Calculated properties

Y<sub>3</sub>RuP<sub>4</sub>O<sub>16</sub> (P1); DFT (r2SCAN); formation energy: -2.82 eV per atom
AlFe<sub>4</sub>Si<sub>3</sub> (P4/mmm); DFT (r2SCAN); formation energy: -0.29 eV per atom
thortveitite-type In<sub>2</sub>Si<sub>2</sub>O<sub>7</sub>; hybrid DFT (HSE06); formation energy: -2.35 eV per atom
Na2PdS2 (Cmc21); DFT (r2SCAN); formation energy: -1.01 eV per atom
WBi<sub>6</sub>O<sub>12</sub> (R-3); r²SCAN+rVV10; formation energy: -1.59 eV per atom
Pb4(CO3)Br6·H2O (P21/m); r²SCAN+rVV10; formation energy: -1.21 eV per atom
La6Rh3Pd (P21/m); DFT-PBEsol; formation energy: -0.57 eV per atom
Ta<sub>2</sub>CuTe<sub>4</sub> (Pm); DFT (r2SCAN); formation energy: -0.34 eV per atom
Bi<sub>2</sub>Pd<sub>5</sub> (C2/m); DFT (r2SCAN); formation energy: -0.26 eV per atom
Ni<sub>4</sub>Bi<sub>3</sub>LaO<sub>12</sub> (P1); r²SCAN+U; formation energy: -1.50 eV per atom
Ta<sub>2</sub>CoMg<sub>2</sub>O<sub>8</sub> (C2/c); r²SCAN+U; formation energy: -2.89 eV per atom
CuCd2GaS4 (I-42m); DFT (r2SCAN); formation energy: -0.74 eV per atom
Co<sub>5</sub>TiSc<sub>2</sub>B<sub>2</sub> (P4/mbm); DFT (r2SCAN); formation energy: -0.47 eV per atom
MgP<sub>4</sub> (P2<sub>1</sub>/c); DFT (r2SCAN); formation energy: -0.40 eV per atom
ordered Hf<sub>0.5</sub>Zr<sub>1.5</sub>N (P-3m1), spin-unpolarized; DFT (r2SCAN); formation energy: -1.34 eV per atom
Al2SeS2 (Cc); DFT (r2SCAN); formation energy: -1.16 eV per atom
TaFeB3 (Cmcm); DFT (r2SCAN); formation energy: -0.53 eV per atom
orthorhombic perovskite ScYO<sub>3</sub>; r²SCAN+rVV10; formation energy: -3.92 eV per atom
ZnNi<sub>4</sub>Zr (F-43m); DFT (r2SCAN); formation energy: -0.40 eV per atom
MoMgO<sub>4</sub> (I4<sub>1</sub>/a); hybrid DFT (HSE06); formation energy: -2.21 eV per atom [experiment: MoMgO4 (C2/m): formation enthalpy = -329.9 kcal/mol (298 K)]
SmNaTe<sub>2</sub> (R-3m); DFT (r2SCAN); formation energy: -1.59 eV per atom
Mg<sub>2</sub>La<sub>3</sub> (I4/mmm); optB86b-vdW; formation energy: -0.06 eV per atom
MoHfO<sub>4</sub> (Cmmm); DFT (r2SCAN); formation energy: -2.83 eV per atom
ScBi<sub>3</sub>O<sub>6</sub> (Ia-3); DFT (r2SCAN); formation energy: -1.81 eV per atom